Simulation summary

Formula; Method; Remark; Reaction energy (each species adsorbed separately) [eV]
decomposition of surface-bound CH2CHCHCO to surface-bound CHCHCHCO and hydrogen adatom on Ru(0001); r2SCAN+rVV10//rev-vdW-DF2; not checked against measurements; -0.44
decomposition of surface-bound CH3C(CH3)NH to surface-bound CH3C(CH3)N and hydrogen adatom on Mo(110); r2SCAN+rVV10//rev-vdW-DF2; not checked against measurements; -1.14